{"formula": "MgAuSb", "sg": "F-43m", "case": "-2% biaxial strain in the (001) plane", "xc": "PBEsol", "remark": "without LO-TO splitting", "highest Γ-point phonon frequency [1/cm]": 212}
{"formula": "GaCrInF₆", "sg": "C2", "xc": "rMS-RPBEl", "remark": "doubtful", "electron effective mass m* [m₀]": 2.36}
{"formula": "Hg₄S₂SeTe", "sg": "P3m1", "xc": "Stillinger-Weber (force field)", "elastic modulus C44 [GPa]": 17.50, "isotropic Poisson ratio (VRH)": 0.352, "polycrystalline P-wave velocity [km/s]": 3.126, "shear sound speed (polycrystalline) [km/s]": 1.495, "Θ_D (elastic) [K]": 165.3}
{"formula": "BaSrCa2P2O", "sg": "I4mm", "xc": "r²SCAN", "K_0 [GPa]": 56}
{"formula": "InCoI3", "sg": "C2/m", "xc": "rev-vdW-DF2", "net spin moment [Bohr magnetons per atom]": 0.60}
{"formula": "Cu₂Co₂MoTi₃", "sg": "P4mm", "xc": "SevenNet-l3i5 (machine-learned potential)", "heat of formation [eV per atom]": -0.15}
{"formula": "CoRu₃Sc₂", "sg": "R-3m", "case": "-1% uniaxial strain along [0001]", "xc": "PET-OMat-S (machine-learned potential)", "mean atomic volume [Å³ per atom]": 15.6}
{"formula": "Al₂NbTi₃", "sg": "P4/mmm", "xc": "PBEsol", "density of states within about 0.2 eV of the Fermi energy [states/eV per atom]": 0.823}
{"formula": "AgNb₃", "sg": "Pm-3n", "xc": "LDA", "mean atomic volume [Å³ per atom]": 17.0}
{"formula": "chalcopyrite copper gallium telluride", "case": "+0.5% uniaxial strain along [110]", "xc": "evGW@r²SCAN", "theoretical bandgap energy [eV]": 1.14, "lab value": "unstrained CuGaTe2 (chalcopyrite, I-42d): band gap = 1.23 eV"}
{"formula": "MnBeS₂", "sg": "I-42d", "case": "at 3 GPa", "xc": "HSE06", "net spin moment [Bohr magnetons per atom]": 0.00}
{"formula": "RhIrW₆", "sg": "Pm-3", "xc": "PBEsol", "density of states within about 0.2 eV of the Fermi energy [states/eV per atom]": 1.004, "Hill shear modulus [GPa]": 134.7, "E_VRH [GPa]": 355.4, "elastic modulus C11 [GPa]": 628.9, "elastic modulus C12 [GPa]": 175.6, "elastic modulus C44 [GPa]": 93.82}
{"formula": "In₅AgCu₃", "sg": "I-4m2", "xc": "PET-OMat-S (machine-learned potential)", "lowest Γ-point phonon frequency excluding acoustic modes (imaginary reported as negative) [1/cm]": 45.06}
{"formula": "Os2Al3Ga", "sg": "C2", "xc": "B1WC", "theoretical lowest direct band-gap energy E_dir [eV]": 1.737}
{"formula": "In₂ScSiTe₂", "sg": "C2/c", "case": "at 1 GPa", "xc": "r²SCAN", "density of states within about 0.4 eV of the Fermi energy [states/eV per atom]": 0.276}
{"formula": "C8H6CrS4", "sg": "P-1", "xc": "rVV10", "K_0 [GPa]": 10}